Calculated properties

Ir-Bi compound IrBi2 (C2/m, no. 12), (001) slab, 5.8 Å thick film | vdW-DF-C09 (remark: doubtful: the cells may differ in a second way, such as a distortion that only some of them made, so their differences needn't come from the stated change) | electronic density of states near the Fermi level (within about 0.2 eV) 0.679 states/eV per atom
Y2Au (Pnma), (001) surface, 13.3 Å film | r2SCAN | mean nearest-neighbour (NN) spacing 2.871 Å | slab thickness between the outermost nuclei 11.94 Å | separation of the closest pair of atoms 2.796 Å
ordered HfSe0.5Te1.5 (Pm, no. 6), 2D sheet, N = 3 layers | HISS (remark: doubtful) | calculated VBM–CBM gap 0.42 eV
Sr3ZrAl2O9 (strontium zirconium aluminum oxide) (P-3m1, no. 164) | r2SCAN | electronic density of states near the Fermi level (within about 0.4 eV) 0.541 states/eV per atom
In4Ga3PAs6 (P1, no. 1) | HSE06 | calculated widest DOS gap near the Fermi level E_F 0.792 eV | calculated occupied-unoccupied gap 0.792 eV
Sc3In3AlN7 (R3m) | RS-DDH | calculated widest DOS gap near the Fermi level E_F 2.146 eV | calculated occupied-unoccupied gap 2.146 eV
SrCaGa4 (F-43m), neutral Sr-on-Ca antisite, 48-atom cell | r²SCAN+SOC (remark: doubtful) | electronic density of states near the Fermi level (within about 0.4 eV) 0.498 states/eV per atom
Fe2Co2PtNi (P-3m1) | HSE06 | calculated VBM–CBM gap 0.00 eV
sillimanite (Al2SiO5), Cu_Al defect (6-fold site), 1 out of 8 | WC (remark: doubtful: it includes the strain energy of another functional's geometry) | substitution energy E_sub 7.84 eV
Ba-Pd-Ag-Ga compound Ba2PdAg3Ga4 (P-4m2, no. 115) | PET-MAD-S 1.6 (machine-learned potential) | V/N 22.9 A^3/atom
PtSe2Br2, neutral v_Br defect in a sheet, 20 atoms/cell | HISS (remark: doubtful) | ionization potential 6.97 eV
Ag3PSe4 (Pmn2_1, no. 31), Sn_P defect, 1 out of 4 | MACE-MPA-0 (machine-learned potential) | substitution energy E_sub -0.74 eV